Within rev-vdW-DF2, cyclopentadienyl (C5H5) on platinum (111) is found to have a nearest surface Pt distance from adsorbate C of 2.07 Å and a length of the longest C-C bond within the adsorbed species of 1.51 Å.